Simulation summary

With r2SCAN+D3(BJ)-ATM, we obtain for Zr replacing Ti (Zr_Ti) (site 1 of 2) in HfTi₂VN₄ (P4mm) (1 in 8) a density of states within about 0.4 eV of the Fermi level of 0.532 states/eV per atom.
With PBEsol, we obtain for Ge replacing C (Ge_C) (site 1 of 2) in Si₆C (R3m) (1 in 8) a density of states within about 0.4 eV of the Fermi level of 0.100 states/eV per atom.
With rev-vdW-DF2, we obtain for Ag substituting for Zn in Ca3Pt7Zn2 (C2/m) (1 in 6) a density of states within about 0.4 eV of the Fermi level of 0.523 states/eV per atom.
With r2SCAN, we obtain for a neutral Ru-site vacancy (V_Ru) in Ru₂O₅ (C2/m) (28-atom cell) a density of states within about 0.4 eV of the Fermi level of 0.512 states/eV per atom.
With PBEsol, we obtain for Zn replacing Li (Zn_Li) in Li₃SrTa₄O₁₂ (Im3̄) (1 in 6) a density of states within about 0.4 eV of the Fermi level of 0.176 states/eV per atom.
With r2SCAN+SOC, we obtain for Cd substituting for Sn (site 1 of 3) in Ba2Pt3AgSn4 (P-4m2) (1 in 16) a density of states within about 0.4 eV of the Fermi level of 0.496 states/eV per atom.
Calculations on Pd₂Au₃CuSn₆ (P3̄m1) with BEEF-vdW yield a density of states within about 0.4 eV of the Fermi level of 0.379 states/eV per atom.
With r2SCAN+SOC, we obtain for Hf replacing Zr (Hf_Zr) in ZrIr₅P (P4/mmm) (1 in 4) a density of states within about 0.4 eV of the Fermi level of 0.551 states/eV per atom.
Calculations on a neutral As-site vacancy (V_As) (3-fold site) in Ba₂Pd₃As₃ (Immm) (32-atom cell) with GAM yield a density of states within about 0.4 eV of the Fermi level of 0.372 states/eV per atom.
Calculations on YZr4Ru5 (P4/mmm) with PBEsol yield a density of states within about 0.4 eV of the Fermi level of 0.334 states/eV per atom.
Calculations on Sr2IrAuC (P4/mmm) with HSE06 yield a density of states within about 0.4 eV of the Fermi level of 0.293 states/eV per atom.
With optB88-vdW, we obtain for NbV₃Au₂ (Amm2) a density of states within about 0.4 eV of the Fermi level of 0.850 states/eV per atom.
With r2SCAN+rVV10, we obtain for Pb₃SnO (Pm3̄m) a density of states within about 0.4 eV of the Fermi level of 0.267 states/eV per atom.
Calculations on neutral Ge on the Te site (Ge_Te) in La₅Ge₂Te (Fmmm) (32-atom cell) with LDA yield a density of states within about 0.4 eV of the Fermi level of 1.086 states/eV per atom.
Calculations on Mg₂Sc₃Hf (P4/mmm) with LDA yield a density of states within about 0.4 eV of the Fermi level of 1.111 states/eV per atom.
Calculations on Na₆FeS₄ (P6₃mc) with SOGGA yield a density of states within about 0.4 eV of the Fermi level of 0.303 states/eV per atom, a spin polarisation near the Fermi level of -99.66 % and a largest spin moment on one atom of 3.149 μB.
Calculations on Pd replacing Co (Pd_Co) (next to 10 Co and 2 Fe) in FeCo₅ (P6̄2m) (1 in 30) with PBEsol yield a density of states within about 0.4 eV of the Fermi level of 1.226 states/eV per atom, a spin polarisation near the Fermi level of -33.76 %, a net spin moment of the cell of 60.74 μB and a largest spin moment on one atom of 2.473 μB.
Calculations on Fe₆AlSi (P4/mmm) with r2SCAN yield a density of states within about 0.4 eV of the Fermi level of 0.452 states/eV per atom, a spin polarisation near the Fermi level of -14.57 % and a largest spin moment on one atom of 2.618 μB.
Calculations on Cu replacing Fe (Cu_Fe) (8-fold site) in ordered Fe₃Sn₀.₅Si₀.₅ (P4/mmm) (1 in 24) with r2SCAN yield a density of states within about 0.4 eV of the Fermi level of 0.687 states/eV per atom, a spin polarisation near the Fermi level of -44.90 %, a net spin moment of the cell of 52.82 μB and a largest spin moment on one atom of 2.735 μB.
With PBEsol, we obtain for a neutral Pd-site vacancy (V_Pd) in La₂PdCu₃ (Fmmm) (36-atom cell) a density of states within about 0.4 eV of the Fermi level of 0.631 states/eV per atom.
With r2SCAN+rVV10, we obtain for TiIr₂ (C2/m) a density of states within about 0.4 eV of the Fermi level of 0.561 states/eV per atom.
With PBEsol, we obtain for Ni₇Cu₂ (P3̄1m) a density of states within about 0.4 eV of the Fermi level of 1.458 states/eV per atom, a spin polarisation near the Fermi level of -51.35 % and a largest spin moment on one atom of 0.548 μB.
With r2SCAN, we obtain for Pd replacing Al (Pd_Al) in AlB₂ (P6/mmm) (1 in 24) a density of states within about 0.4 eV of the Fermi level of 0.128 states/eV per atom.
Calculations on a neutral Hf vacancy in HfGaS (P4/nmm) (24-atom cell) with HSE06 yield a density of states within about 0.4 eV of the Fermi level of 0.341 states/eV per atom.
With HSE06, we obtain for La replacing Sr (La_Sr) (next to 4 P and 3 Pt) in Sr₄Pt₃P (Pmm2) (1 in 16) a density of states within about 0.4 eV of the Fermi level of 0.275 states/eV per atom.
Calculations on TiNb10 (C2/m) with r2SCAN yield a density of states within about 0.4 eV of the Fermi level of 1.409 states/eV per atom.
Calculations on Nb replacing Mo (Nb_Mo) in TiMoSi₃C₅ (P3m1) (1 in 4) with PBEsol (remark: doubtful: the average over energy may be far from the value at the Fermi level itself, and can even change the other way) yield a density of states within about 0.4 eV of the Fermi level of 0.298 states/eV per atom.
With r2SCAN, we obtain for SnGe₈C (Cm) a density of states within about 0.4 eV of the Fermi level of 0.077 states/eV per atom, a shear modulus (Hill average) of 54.49 GPa, a Young's modulus (Hill average) of 131.9 GPa, a Poisson's ratio (Hill average) of 0.210, a Vickers hardness (empirical estimate) of 8.228 GPa and a longitudinal speed of sound in a polycrystal of 5.184 km/s.
With BLYP, we obtain for a neutral Ta vacancy in TaNbSi2P2 (P4mm) (24-atom cell) a density of states within about 0.4 eV of the Fermi level of 0.256 states/eV per atom.
With LDA, we obtain for a neutral Ge interstitial in MgVGe (P4/nmm) (24-atom cell) a density of states within about 0.4 eV of the Fermi level of 0.403 states/eV per atom.
With HSE12s, we obtain for PtPd₄Cu₄ (I4/mmm) a density of states within about 0.4 eV of the Fermi level of 0.404 states/eV per atom.
Calculations on ordered LuSe₀.₅S₀.₅ (P4/mmm) with PBEsol yield a density of states within about 0.4 eV of the Fermi level of 0.403 states/eV per atom, a shear modulus (Hill average) of 38.79 GPa, a Young's modulus (Hill average) of 103.3 GPa, an energy of mixing from LuS and LuSe in the Fm-3m structure of 28.91 meV/atom and a Poisson's ratio (Hill average) of 0.332.